Relaxed structures from a DFT study of interstitial O at the As core of the 30° Shockley partial in GaAs (F-43m)

They can include metastable forms and reference structures, such as a clean host or a free molecule. Learned potentials proposed many of the starting structures, and made any amorphous part.

The defect in the dipole's cell (As288Ga288O, charge -2), relaxed in r2SCAN:
577
Lattice="21.4436 -19.6645 0.9696 20.3312 19.6645 -0.8532 0 0 16.0337" pbc="T T T"
As 12.489 9.403 -0.371
Ga 28.729 10.237 -0.282
As 17.194 6.126 -0.19
As 24.154 6.127 -0.152
Ga 19.513 6.939 -0.154
Ga 26.46 6.945 -0.204
As 19.489 9.393 -0.165
As 26.431 9.394 -0.207
Ga 14.824 10.21 -0.239
Ga 21.806 10.21 -0.157
As 14.851 12.672 -0.209
As 21.921 2.853 -0.072
Ga 17.257 3.671 -0.123
Ga 24.221 3.675 -0.098
As 21.809 12.663 -0.121
Ga 17.182 13.483 -0.133
Ga 24.122 13.485 -0.146
As 24.144 15.936 -0.072
Ga 22.048 0.4 0.047
As 17.241 15.939 -0.047
Ga 19.57 16.773 -0.018
As 12.941 -0.45 0.147
Ga 15.193 0.394 0.057
Ga 26.859 -2.855 0.236
Ga 12.988 -2.908 0.301
As 31.642 -3.582 0.392
Ga 10.74 -6.296 0.477
Ga 31.622 -6.065 0.49
As 10.758 -3.892 0.49
As 8.398 -6.997 0.603
Ga 6.116 -2.893 0.726
Ga 34 -2.806 0.859
As 6.142 -0.427 0.885
Ga 3.9 0.427 0.964
As 41.178 -0.427 1.102
Ga 38.904 0.411 1.161
As 4.162 2.881 1.17
Ga 6.506 3.676 1.211
As 34.163 -0.364 1.278
As 6.621 6.142 1.345
Ga 34.488 3.748 1.511
As 34.527 6.188 1.548
Ga 8.967 6.943 1.519
As 11.413 2.816 1.551
Ga 11.324 10.25 1.607
As 32.188 2.998 1.676
As 13.686 6.13 1.702
Ga 29.909 7.001 1.673
As 29.896 9.436 1.696
As 9.565 -0.626 1.8
Ga 13.719 3.672 1.767
As 27.622 6.138 1.792
Ga 16.014 6.942 1.798
As 15.999 9.4 1.779
As 22.965 9.394 1.843
Ga 18.325 10.212 1.836
Ga 25.276 10.213 1.806
As 25.273 12.661 1.839
As 18.44 2.855 1.906
As 25.382 2.858 1.912
Ga 20.746 3.673 1.917
Ga 27.678 3.683 1.851
As 20.682 6.125 1.859
Ga 22.993 6.942 1.852
As 18.339 12.668 1.873
Ga 20.66 13.488 1.893
As 30.043 -0.406 1.955
Ga 25.52 0.406 2.014
As 20.705 15.942 1.975
Ga 23.022 16.778 1.958
As 16.321 -0.423 2.091
As 23.222 -0.419 2.059
Ga 11.741 0.41 2.102
Ga 18.6 0.404 2.06
As 18.716 -16.79 2.209
Ga 21.029 -15.958 2.174
As 21.1 -13.502 2.249
As 21.047 -3.686 2.2
Ga 16.42 -2.876 2.216
Ga 23.356 -2.87 2.196
Ga 16.499 -12.671 2.315
Ga 23.421 -12.682 2.256
As 16.504 -10.222 2.344
As 23.448 -10.225 2.287
Ga 18.813 -9.407 2.295
Ga 25.773 -9.412 2.33
As 18.793 -6.956 2.284
As 25.767 -6.955 2.305
Ga 21.103 -6.139 2.262
As 14.136 -3.713 2.305
As 28.051 -3.676 2.283
Ga 30.372 -2.819 2.319
Ga 14.169 -6.162 2.352
Ga 28.092 -6.133 2.374
Ga 9.583 -3.011 2.443
Ga 32.17 0.657 2.376
As 30.439 -10.247 2.462
Ga 11.891 -9.464 2.458
As 11.889 -7.038 2.476
As 32.79 -6.935 2.53
Ga 7.247 -6.178 2.626
As 7.259 -3.739 2.687
Ga 35.133 -6.152 2.755
As 35.187 -3.694 2.843
Ga 7.476 0.371 2.822
Ga 37.544 -2.893 2.94
As 2.789 -0.422 2.96
Ga 0.52 0.418 3.024
As 37.781 -0.44 3.155
As 7.683 2.827 3.168
Ga 35.502 0.363 3.251
Ga 10.006 3.652 3.319
As 35.612 2.851 3.464
As 10.144 6.103 3.553
Ga 33.377 7.006 3.572
As 12.492 9.403 3.641
Ga 31.083 3.855 3.691
As 31.049 6.269 3.683
Ga 12.488 6.924 3.678
Ga 28.738 10.237 3.72
As 14.929 2.844 3.819
As 28.841 2.866 3.843
As 17.192 6.127 3.819
Ga 26.464 6.955 3.801
As 19.492 9.395 3.842
As 26.434 9.404 3.799
Ga 14.825 10.218 3.772
As 14.847 12.682 3.803
As 21.915 2.854 3.934
Ga 17.244 3.671 3.882
Ga 24.216 3.674 3.909
As 24.159 6.128 3.855
Ga 19.512 6.94 3.855
Ga 21.81 10.215 3.851
As 21.819 12.669 3.885
Ga 17.181 13.488 3.882
Ga 24.134 13.496 3.858
As 24.179 15.949 3.927
Ga 28.915 0.385 3.98
As 17.237 15.943 3.975
Ga 19.569 16.775 3.999
As 19.753 -0.416 4.081
As 26.632 -0.419 4.058
Ga 15.116 0.39 4.059
Ga 22.049 0.402 4.051
As 22.172 -16.785 4.169
Ga 17.573 -15.966 4.233
Ga 24.508 -15.957 4.179
As 17.572 -3.687 4.232
As 24.533 -3.69 4.222
Ga 19.872 -2.868 4.193
As 12.838 -0.417 4.165
As 17.639 -13.508 4.301
As 24.579 -13.499 4.259
Ga 19.95 -12.686 4.265
Ga 26.917 -12.697 4.32
As 19.967 -10.23 4.294
As 26.949 -10.23 4.345
Ga 22.283 -9.412 4.29
As 22.269 -6.957 4.273
Ga 17.626 -6.138 4.288
Ga 24.587 -6.143 4.295
Ga 12.948 -2.876 4.284
Ga 26.849 -2.863 4.253
Ga 15.346 -9.405 4.358
As 15.324 -6.96 4.354
As 29.296 -6.935 4.404
As 31.657 -3.585 4.398
As 13.043 -10.222 4.459
Ga 29.283 -9.412 4.451
Ga 10.718 -6.192 4.464
Ga 31.627 -6.069 4.497
As 10.69 -3.764 4.473
As 8.403 -6.989 4.606
O 10.615 2.556 4.646
Ga 6.159 -2.864 4.73
Ga 34.037 -2.848 4.854
As 6.295 -0.405 4.857
Ga 4.017 0.412 4.934
Ga 32.252 0.653 4.86
As 41.159 -0.425 5.14
Ga 38.871 0.409 5.209
As 4.239 2.87 5.195
Ga 6.613 3.645 5.246
As 34.37 -0.434 5.278
As 6.639 6.119 5.357
Ga 34.507 3.754 5.485
As 34.535 6.193 5.546
Ga 8.976 6.916 5.543
As 32.225 2.977 5.638
Ga 11.326 10.248 5.62
As 9.492 -0.568 5.743
As 13.685 6.119 5.719
Ga 29.903 7.022 5.713
As 29.889 9.458 5.721
Ga 13.817 3.658 5.833
Ga 27.67 3.693 5.828
As 27.618 6.148 5.8
Ga 16.01 6.941 5.806
As 16.003 9.4 5.787
Ga 18.329 10.212 5.844
Ga 25.276 10.216 5.815
As 25.274 12.664 5.847
As 30.242 -0.35 5.949
As 18.428 2.855 5.915
As 25.376 2.861 5.919
Ga 20.739 3.669 5.926
As 20.68 6.124 5.867
Ga 22.992 6.941 5.858
As 22.966 9.394 5.851
As 18.349 12.667 5.879
Ga 20.671 13.491 5.899
Ga 25.484 0.407 6.046
As 20.728 15.945 5.978
Ga 23.052 16.782 5.958
As 16.267 -0.418 6.1
As 23.198 -0.421 6.075
Ga 18.564 0.403 6.065
As 11.602 2.618 6.097
As 18.712 -16.791 6.221
Ga 21.03 -15.961 6.187
As 21.041 -3.687 6.208
Ga 16.389 -2.871 6.226
Ga 23.35 -2.871 6.205
As 21.102 -13.504 6.26
Ga 16.504 -12.665 6.319
Ga 23.425 -12.683 6.268
As 16.505 -10.218 6.35
As 23.452 -10.225 6.295
Ga 18.813 -9.405 6.302
Ga 25.778 -9.408 6.336
As 18.79 -6.954 6.291
As 25.776 -6.948 6.311
Ga 21.099 -6.139 6.27
As 14.096 -3.693 6.307
As 28.075 -3.658 6.287
Ga 30.4 -2.783 6.317
Ga 11.694 0.186 6.28
Ga 14.15 -6.14 6.357
Ga 28.104 -6.121 6.38
As 30.449 -10.266 6.481
Ga 11.87 -9.401 6.471
As 11.847 -6.957 6.486
As 32.788 -6.937 6.542
Ga 9.542 -2.85 6.483
Ga 7.247 -6.172 6.63
As 7.268 -3.74 6.696
Ga 35.129 -6.151 6.775
As 35.174 -3.691 6.878
As 2.877 -0.418 6.945
Ga 7.602 0.366 6.899
Ga 37.526 -2.881 6.958
Ga 0.592 0.414 7.016
As 37.699 -0.421 7.202
Ga 35.407 0.443 7.334
As 7.799 2.827 7.274
As 35.596 2.901 7.48
As 10.16 6.086 7.591
Ga 33.371 6.997 7.567
Ga 10.138 3.609 7.737
Ga 31.082 3.735 7.674
As 31.068 6.186 7.678
Ga 12.493 6.924 7.701
As 12.497 9.403 7.651
Ga 28.73 10.259 7.735
As 28.811 2.889 7.839
As 17.191 6.124 7.83
Ga 26.46 6.954 7.812
As 26.433 9.406 7.81
Ga 14.829 10.213 7.781
As 14.856 12.675 7.809
Ga 28.998 0.444 7.911
As 14.967 2.838 7.887
As 21.915 2.855 7.943
Ga 17.273 3.667 7.919
Ga 24.217 3.678 7.917
As 24.155 6.131 7.864
Ga 19.51 6.94 7.865
As 19.492 9.396 7.852
Ga 21.81 10.216 7.86
As 21.822 12.671 7.896
Ga 17.189 13.486 7.884
Ga 24.138 13.498 7.87
As 24.181 15.951 7.944
As 26.7 -0.407 8.032
As 17.252 15.941 7.97
Ga 19.586 16.774 7.997
As 19.737 -0.418 8.081
Ga 15.102 0.384 8.111
Ga 22.031 0.402 8.06
As 22.193 -16.786 8.17
Ga 17.576 -15.96 8.245
Ga 24.529 -15.964 8.176
As 17.562 -3.69 8.233
As 24.542 -3.684 8.225
Ga 19.862 -2.87 8.197
As 17.639 -13.503 8.309
As 24.589 -13.505 8.265
Ga 19.951 -12.684 8.272
Ga 26.925 -12.698 8.324
As 19.97 -10.228 8.3
As 26.951 -10.231 8.349
Ga 22.286 -9.41 8.296
As 22.273 -6.954 8.278
Ga 17.618 -6.141 8.292
Ga 24.592 -6.139 8.299
Ga 26.86 -2.855 8.251
As 12.846 -0.526 8.283
As 13.032 -10.222 8.449
Ga 15.339 -9.406 8.361
As 15.313 -6.959 8.354
As 29.294 -6.935 8.412
As 31.642 -3.586 8.409
Ga 12.951 -2.951 8.357
Ga 29.284 -9.411 8.457
Ga 10.68 -6.121 8.505
Ga 31.623 -6.068 8.507
As 10.636 -3.675 8.52
As 8.388 -6.971 8.623
Ga 6.171 -2.888 8.74
Ga 33.998 -2.808 8.876
As 6.35 -0.427 8.869
Ga 4.062 0.415 8.957
As 41.206 -0.427 9.117
Ga 38.924 0.411 9.177
As 4.245 2.877 9.204
As 34.157 -0.366 9.294
Ga 6.604 3.681 9.258
As 6.642 6.146 9.369
Ga 34.485 3.749 9.52
As 34.526 6.19 9.551
Ga 8.983 6.936 9.558
Ga 11.328 10.253 9.627
As 32.186 2.998 9.689
As 13.681 6.111 9.737
Ga 29.908 7.009 9.688
As 29.891 9.447 9.712
As 11.409 2.774 9.752
Ga 13.726 3.643 9.837
As 27.622 6.142 9.807
Ga 16.008 6.934 9.819
As 15.999 9.395 9.798
Ga 25.276 10.217 9.825
As 18.45 2.851 9.938
As 25.383 2.86 9.925
Ga 20.753 3.671 9.941
Ga 27.678 3.686 9.865
As 20.681 6.124 9.877
Ga 22.992 6.943 9.869
As 22.966 9.395 9.861
Ga 18.325 10.211 9.853
As 18.344 12.669 9.89
As 25.274 12.665 9.862
Ga 20.668 13.491 9.908
As 30.041 -0.406 9.969
Ga 25.52 0.407 10.025
As 20.722 15.947 9.991
Ga 23.047 16.784 9.97
As 16.291 -0.428 10.12
As 23.223 -0.418 10.064
Ga 18.578 0.398 10.076
As 18.726 -16.79 10.222
Ga 21.042 -15.962 10.186
As 21.045 -3.686 10.208
Ga 16.398 -2.88 10.237
Ga 23.355 -2.869 10.207
Ga 11.55 0.327 10.199
As 21.106 -13.505 10.264
Ga 16.498 -12.668 10.326
Ga 23.428 -12.686 10.271
As 23.45 -10.228 10.301
Ga 18.811 -9.406 10.306
Ga 25.775 -9.415 10.341
As 18.791 -6.955 10.292
As 25.768 -6.956 10.318
Ga 21.101 -6.138 10.273
As 28.051 -3.676 10.297
Ga 30.372 -2.819 10.334
As 16.503 -10.22 10.352
Ga 14.159 -6.17 10.38
Ga 28.092 -6.133 10.388
As 14.117 -3.734 10.35
Ga 32.167 0.658 10.39
As 30.448 -10.251 10.492
Ga 11.869 -9.408 10.464
As 11.848 -6.965 10.482
As 32.793 -6.934 10.548
Ga 9.543 -2.86 10.606
Ga 7.247 -6.171 10.655
As 7.263 -3.737 10.727
Ga 35.135 -6.151 10.771
As 35.189 -3.693 10.858
Ga 7.489 0.394 10.914
Ga 37.547 -2.893 10.952
As 2.872 -0.414 10.952
Ga 0.578 0.414 11.024
As 37.78 -0.439 11.161
As 9.624 -0.561 11.328
Ga 35.501 0.365 11.26
As 7.751 2.846 11.28
As 35.611 2.853 11.472
Ga 10.132 3.575 11.634
As 10.151 6.07 11.597
Ga 33.376 7.003 11.57
Ga 31.082 3.854 11.705
As 31.049 6.268 11.695
Ga 12.48 6.922 11.708
As 12.491 9.402 11.66
Ga 28.737 10.23 11.743
As 17.191 6.122 11.839
Ga 26.464 6.953 11.818
As 26.433 9.401 11.818
Ga 14.823 10.215 11.789
As 14.847 12.68 11.819
As 14.943 2.828 11.869
As 28.84 2.866 11.857
Ga 17.252 3.666 11.913
Ga 24.223 3.673 11.927
As 24.16 6.127 11.871
Ga 19.51 6.938 11.873
As 19.49 9.393 11.86
Ga 21.808 10.213 11.868
As 21.816 12.667 11.904
Ga 17.18 13.487 11.896
Ga 24.131 13.493 11.88
Ga 28.914 0.385 11.994
As 21.925 2.853 11.953
As 17.236 15.943 11.989
As 24.17 15.947 11.957
Ga 19.568 16.776 12.007
As 19.768 -0.421 12.081
As 26.63 -0.418 12.071
Ga 15.128 0.375 12.124
Ga 22.06 0.4 12.058
As 22.186 -16.786 12.179
Ga 17.571 -15.966 12.241
Ga 24.521 -15.963 12.182
As 17.58 -3.695 12.238
As 24.533 -3.69 12.234
Ga 19.878 -2.872 12.204
As 12.851 -0.448 12.212
As 17.638 -13.508 12.311
As 24.585 -13.502 12.272
Ga 19.949 -12.685 12.275
Ga 26.919 -12.689 12.334
As 19.967 -10.229 12.305
Ga 22.282 -9.411 12.301
As 22.268 -6.956 12.285
Ga 17.631 -6.144 12.299
Ga 24.586 -6.143 12.306
Ga 26.849 -2.862 12.266
As 13.043 -10.227 12.442
As 26.948 -10.223 12.359
Ga 15.35 -9.416 12.371
As 15.332 -6.975 12.367
As 29.295 -6.927 12.419
As 31.657 -3.582 12.413
Ga 12.949 -2.896 12.35
Ga 29.281 -9.402 12.466
Ga 10.716 -6.201 12.538
Ga 31.627 -6.065 12.512
As 8.4 -6.997 12.633
As 10.681 -3.777 12.563
Ga 6.151 -2.875 12.756
Ga 34.037 -2.845 12.868
As 6.267 -0.41 12.898
Ga 32.25 0.654 12.874
Ga 3.998 0.419 12.995
As 41.163 -0.423 13.126
Ga 38.873 0.411 13.207
As 4.217 2.879 13.218
As 34.37 -0.431 13.289
Ga 6.574 3.684 13.268
As 6.631 6.148 13.379
Ga 34.508 3.753 13.495
As 34.534 6.191 13.551
Ga 8.975 6.935 13.555
Ga 11.323 10.256 13.633
As 11.376 2.753 13.678
As 32.224 2.977 13.653
As 13.671 6.098 13.739
Ga 29.903 7.009 13.73
As 29.894 9.441 13.737
Ga 13.706 3.625 13.82
Ga 27.672 3.687 13.846
As 27.618 6.141 13.817
Ga 16 6.926 13.825
As 15.994 9.388 13.803
Ga 25.273 10.207 13.834
As 18.448 2.853 13.933
As 25.379 2.858 13.937
Ga 20.752 3.671 13.944
As 20.684 6.124 13.884
Ga 22.995 6.939 13.875
As 22.963 9.391 13.868
Ga 18.32 10.203 13.86
As 18.339 12.66 13.895
As 25.265 12.654 13.87
Ga 20.66 13.484 13.916
As 30.24 -0.348 13.964
As 20.706 15.938 13.995
Ga 23.023 16.776 13.976
As 16.345 -0.431 14.109
As 23.202 -0.423 14.089
Ga 18.618 0.402 14.076
Ga 25.487 0.404 14.062
As 18.706 -16.789 14.23
Ga 21.021 -15.959 14.189
As 21.047 -3.69 14.221
Ga 16.422 -2.882 14.241
Ga 23.354 -2.873 14.22
Ga 11.619 0.328 14.217
As 21.099 -13.502 14.27
Ga 16.505 -12.671 14.333
Ga 23.421 -12.679 14.275
As 23.448 -10.221 14.308
Ga 18.814 -9.408 14.316
Ga 25.774 -9.403 14.35
As 18.794 -6.958 14.304
As 25.773 -6.943 14.326
Ga 21.102 -6.142 14.285
As 14.136 -3.72 14.327
As 28.073 -3.653 14.303
Ga 30.4 -2.781 14.333
As 16.508 -10.225 14.364
Ga 14.173 -6.168 14.379
Ga 28.101 -6.114 14.394
As 30.443 -10.251 14.495
Ga 11.891 -9.468 14.474
As 11.892 -7.045 14.487
As 32.787 -6.931 14.557
Ga 9.552 -3.017 14.629
Ga 7.24 -6.197 14.654
As 7.236 -3.761 14.733
Ga 35.128 -6.149 14.789
As 35.172 -3.689 14.893
Ga 37.524 -2.879 14.971
As 2.806 -0.423 14.96
Ga 0.539 0.418 15.023
Ga 7.335 0.407 14.966
As 37.7 -0.418 15.207
As 9.52 -0.624 15.26
Ga 35.407 0.446 15.345
As 7.733 2.843 15.28
As 35.593 2.905 15.495
Ga 10.136 3.586 15.564
As 10.142 6.077 15.591
Ga 33.381 6.973 15.585
Ga 31.084 3.73 15.693
As 31.071 6.178 15.696
Ga 12.475 6.925 15.705
Ga 28.998 0.442 15.93
As 14.949 2.84 15.858
As 28.812 2.886 15.858
As 19.762 -0.42 16.103
As 26.698 -0.407 16.052
As 22.157 -16.784 16.18
Ga 24.479 -15.949 16.178
As 24.541 -3.683 16.244
Ga 19.879 -2.872 16.216
Ga 17.574 -15.96 16.26
As 17.636 -13.503 16.326
As 24.574 -13.493 16.278
Ga 19.948 -12.684 16.287
Ga 26.91 -12.682 16.34
As 19.968 -10.227 16.318
Ga 22.285 -9.41 16.313
As 22.272 -6.954 16.297
Ga 17.632 -6.147 16.311
Ga 24.591 -6.139 16.317
As 17.582 -3.697 16.252
As 26.943 -10.218 16.366
Ga 15.347 -9.421 16.381
As 15.331 -6.973 16.376
As 29.291 -6.926 16.427
As 13.047 -10.255 16.467
Ga 29.276 -9.399 16.469
